When electrons in Sr4CaTe5 in I4/mmm is calculated with r2SCAN + SOC, the S (600 K, doping 1e+18 cm⁻³) is -570 uV/K, the S (600 K, doping 1e+19 cm⁻³) is -373 uV/K, the S (600 K, doping 1e+20 cm⁻³) is -184 uV/K and the S (600 K, doping 1e+21 cm⁻³) is -53 uV/K.
When Sr2Cu2HfS5 in C2/m (temp. 300 K) is calculated with r2SCAN, the κ-weighted median phonon group velocity for transport along the most conductive direction is 1.7 km/s and the median τ_ph (heat carriers, highest-κ direction) is 4.7 ps.